According to r²SCAN+rVV10, C8H20Br2CoN4O4 (space group P21/c) has an electron occupation of the 2p subshell per nitrogen atom of 3.3, an occupied N 2p band centre relative to the VBM of -5.33 eV, an electron occupation of the 1s subshell per hydrogen atom of 0.6, an occupied H 1s band centre relative to the VBM of -5.70 eV, an electron occupation of the 3d subshell per cobalt atom of 7.3 and an occupied Co 3d band centre relative to the VBM of -1.77 eV.

At the r2SCAN meta-GGA level, SrNi₄As₂ (space group Cmmm) shows an electron occupation of the 3d subshell per nickel atom of 8.9, an occupied Ni 3d band center relative to the Fermi level of -1.82 eV, an electron occupation of the 4s subshell per arsenic atom of 1.7, an occupied As 4s band center relative to the Fermi level of -11.87 eV, an electron occupation of the 4p subshell per arsenic atom of 4.1 and an occupied As 4p band center relative to the Fermi level of -4.11 eV.

According to r2SCAN meta-GGA, Ba₈RhAu₂Sb (space group P2/m) has an electron occupation of the 5p subshell per barium atom of 6.0, an occupied Ba 5p band center relative to the Fermi level of -14.38 eV, an electron occupation of the 4d subshell per rhodium atom of 9.1, an occupied Rh 4d band center relative to the Fermi level of -1.80 eV, an electron occupation of the 5d subshell per gold atom of 9.9 and an occupied Au 5d band center relative to the Fermi level of -4.70 eV.

According to r2SCAN meta-GGA, NbP2O7 (space group P21) has an electron occupation of the 4d subshell per niobium atom of 2.7, an occupied Nb 4d band centre relative to the VBM of -5.38 eV, an electron occupation of the 3p subshell per phosphorus atom of 1.0, an occupied P 3p band centre relative to the VBM of -8.43 eV, an electron occupation of the 2p subshell per oxygen atom of 4.8 and an occupied O 2p band centre relative to the VBM of -6.17 eV.

According to r²SCAN+rVV10, CoTaTe₂ (space group P2₁/c) has an electron occupation of the 3d subshell per cobalt atom of 7.9, an occupied Co 3d band center relative to the Fermi level of -2.06 eV, an electron occupation of the 5d subshell per tantalum atom of 4.1, an occupied Ta 5d band center relative to the Fermi level of -2.88 eV, an electron occupation of the 5s subshell per tellurium atom of 1.8 and an occupied Te 5s band center relative to the Fermi level of -11.75 eV.

According to r²SCAN+rVV10, CsKNbSe2S (space group C2/m) has an electron occupation of the 5p subshell per cesium atom of 6.0, an occupied Cs 5p band centre relative to the VBM of -8.75 eV, an electron occupation of the 3p subshell per potassium atom of 6.0, an occupied K 3p band centre relative to the VBM of -14.21 eV, an electron occupation of the 4d subshell per niobium atom of 4.0 and an electron occupation of the 4p subshell per selenium atom of 4.8.

According to r2SCAN meta-GGA, Ca2PtO4 (space group Imma) has an electron occupation of the 5d subshell per platinum atom of 7.7, an occupied Pt 5d band centre relative to the VBM of -3.83 eV, an electron occupation of the 2p subshell per oxygen atom of 5.1 and an occupied O 2p band centre relative to the VBM of -3.15 eV.

According to r²SCAN+rVV10, Rb₂ReBr₅Cl (space group I4mm) has an electron occupation of the 3p subshell per chlorine atom of 5.5 and an occupied Cl 3p band centre relative to the VBM of -2.86 eV.

At the r2SCAN meta-GGA level, Lu3CuO6 (space group P-1) shows an electron occupation of the 5d subshell per lutetium atom of 1.2, an occupied Lu 5d band centre relative to the VBM of -3.12 eV, an electron occupation of the 4f subshell per lutetium atom of 14, an occupied Lu 4f band centre relative to the VBM of -2.07 eV, an electron occupation of the 3d subshell per copper atom of 9.0 and an occupied Cu 3d band centre relative to the VBM of -3.35 eV.

At the r2SCAN meta-GGA level, Sc₆SnS₄ (space group Cmcm) shows an electron occupation of the 3p subshell per sulfur atom of 4.7 and an occupied S 3p band center relative to the Fermi level of -5.66 eV.

At the r²SCAN+rVV10 level, CuP₁₀ (space group P-1) shows an electron occupation of the 3d subshell per copper atom of 9.7, an occupied Cu 3d band centre relative to the VBM of -2.96 eV, an electron occupation of the 3p subshell per phosphorus atom of 3.4 and an occupied P 3p band centre relative to the VBM of -4.36 eV.

At the r2SCAN meta-GGA level, Nb₂Te (space group C2/m) shows an electron occupation of the 4d subshell per niobium atom of 4.3, an occupied Nb 4d band center relative to the Fermi level of -2.18 eV, an electron occupation of the 5s subshell per tellurium atom of 1.7, an occupied Te 5s band center relative to the Fermi level of -12.71 eV, an electron occupation of the 5p subshell per tellurium atom of 4.1 and an occupied Te 5p band center relative to the Fermi level of -4.55 eV.

At the r2SCAN meta-GGA level, Tl2Cu2HfS4 (space group C2/m) shows an electron occupation of the 6s subshell per thallium atom of 1.9, an occupied Tl 6s band centre relative to the VBM of -5.30 eV, an electron occupation of the 6p subshell per thallium atom of 0.9, an electron occupation of the 3d subshell per copper atom of 9.7, an occupied Cu 3d band centre relative to the VBM of -2.42 eV and an electron occupation of the 5d subshell per hafnium atom of 2.7.

According to r²SCAN+rVV10, gallium(III) sulfide (space group I4₁md) has an electron occupation of the 4s subshell per gallium atom of 1.0, an occupied Ga 4s band centre relative to the VBM of -7.18 eV, an electron occupation of the 4p subshell per gallium atom of 1.7, an electron occupation of the 3p subshell per sulfur atom of 4.5 and an occupied S 3p band centre relative to the VBM of -2.33 eV.

At the r2SCAN meta-GGA level, Ag₂GeTeO₆ (space group R3) shows an electron occupation of the 5s subshell per tellurium atom of 0.8, an occupied Te 5s band centre relative to the VBM of -10.61 eV, an electron occupation of the 5p subshell per tellurium atom of 1.3, an occupied Te 5p band centre relative to the VBM of -6.30 eV, an electron occupation of the 2p subshell per oxygen atom of 5.0 and an occupied O 2p band centre relative to the VBM of -3.68 eV.

At the r²SCAN+rVV10 level, C₁₃H₈Br₂ClNO (space group P-1) shows an electron occupation of the 2p subshell per nitrogen atom of 3.5, an occupied N 2p band centre relative to the VBM of -4.30 eV, an electron occupation of the 4p subshell per bromine atom of 5.0, an occupied Br 4p band centre relative to the VBM of -2.55 eV, an electron occupation of the 3p subshell per chlorine atom of 5.1 and an occupied Cl 3p band centre relative to the VBM of -3.55 eV.